Simulation summary

cubic Fe5CoGa2 (space group #224) by DFT (r2SCAN) → largest atomic magnetic moment 2.76 μ_B, saturation magnetization 1.73 T, magnitude of the spin polarization at the Fermi level 68 %, energy of the lowest non-ferromagnetic order relative to the ferromagnetic state 78 meV per magnetic atom
monoclinic MnOs2O6 (space group #12) by DFT (r2SCAN) → largest atomic magnetic moment 2.87 μ_B, saturation magnetization 0.00 T, magnitude of the spin polarization at the Fermi level 0.00 %
CoMoF7 (space group P1) by r²SCAN+U+rVV10 (remark: the magnetic order is undecided) → largest atomic magnetic moment 2.65 μ_B, saturation magnetization 0.00 T, energy of the lowest non-ferromagnetic order relative to the ferromagnetic state -9 meV per magnetic atom
Cr2Ga3Si (space group P4/mmm) by DFT (r2SCAN) → largest atomic magnetic moment 2.59 μ_B, saturation magnetization 0.00 T, magnitude of the spin polarization at the Fermi level 0.00 %, energy of the lowest non-ferromagnetic order relative to the ferromagnetic state -35 meV per magnetic atom
orthorhombic MgNi2Mn3O8 (space group #44) by r²SCAN+U → largest atomic magnetic moment 3.88 μ_B, saturation magnetization 0.56 T, energy of the lowest non-ferromagnetic order relative to the ferromagnetic state -42.8 meV per magnetic atom
GeIr2O7 (space group P21/c) by r²SCAN+rVV10 → largest atomic magnetic moment 0.69 μ_B, saturation magnetization 0.00 T, magnitude of the spin polarization at the Fermi level 0.00 %, energy of the lowest non-ferromagnetic order relative to the ferromagnetic state -125 meV per magnetic atom
triclinic TaNb2Se5 (space group #1) by r²SCAN+rVV10 (remark: the magnetic order is undecided) → largest atomic magnetic moment 0.18 μ_B, saturation magnetization 0.00 T, magnitude of the spin polarization at the Fermi level 55 %, energy of the lowest non-ferromagnetic order relative to the ferromagnetic state 0.0 meV per magnetic atom
rhombohedral Co2FeSbO6 (space group #146) by r²SCAN+U → largest atomic magnetic moment 3.95 μ_B, saturation magnetization 0.54 T, energy of the lowest non-ferromagnetic order relative to the ferromagnetic state -43 meV per magnetic atom
tetragonal Mn4Cu2AlGe (space group #107) by DFT (r2SCAN) → largest atomic magnetic moment 3.77 μ_B, saturation magnetization 0.00 T, magnitude of the spin polarization at the Fermi level 0.00 %, energy of the lowest non-ferromagnetic order relative to the ferromagnetic state -77 meV per magnetic atom
cubic Mn3AlB (space group #221) by SCAN → largest atomic magnetic moment 2.95 μ_B, saturation magnetization 1.69 T, magnitude of the spin polarization at the Fermi level 22 %, energy of the lowest non-ferromagnetic order relative to the ferromagnetic state 28 meV per magnetic atom
tetragonal W2FeB2 (space group #127) by DFT (r2SCAN) → largest atomic magnetic moment 2.39 μ_B, saturation magnetization 0.00 T, magnitude of the spin polarization at the Fermi level 0.00 %, energy of the lowest non-ferromagnetic order relative to the ferromagnetic state -63.6 meV per magnetic atom
monoclinic In3NbS6 (space group #8) by r²SCAN+rVV10 → largest atomic magnetic moment 0.46 μ_B, saturation magnetization 0.00 T, energy of the lowest non-ferromagnetic order relative to the ferromagnetic state -25 meV per magnetic atom
orthorhombic ZnNiRhO4 (space group #74) by r²SCAN+U → largest atomic magnetic moment 1.56 μ_B, saturation magnetization 0.16 T, magnitude of the spin polarization at the Fermi level 100 %, energy of the lowest non-ferromagnetic order relative to the ferromagnetic state 42 meV per magnetic atom
cubic KCo3Ru4O12 (space group #204) by r²SCAN+U → largest atomic magnetic moment 2.30 μ_B, saturation magnetization 0.00 T, magnitude of the spin polarization at the Fermi level 100 %, energy of the lowest non-ferromagnetic order relative to the ferromagnetic state -174 meV per magnetic atom
SrMnWO6 (space group P21/c) by r²SCAN+U → largest atomic magnetic moment 2.53 μ_B, saturation magnetization 0.00 T, energy of the lowest non-ferromagnetic order relative to the ferromagnetic state -9 meV per magnetic atom
monoclinic CuCoAuSe3 (space group #6) by r²SCAN+rVV10 (remark: the magnetic order is undecided) → largest atomic magnetic moment 1.13 μ_B, saturation magnetization 0.10 T, magnitude of the spin polarization at the Fermi level 40 %, energy of the lowest non-ferromagnetic order relative to the ferromagnetic state 0.0 meV per magnetic atom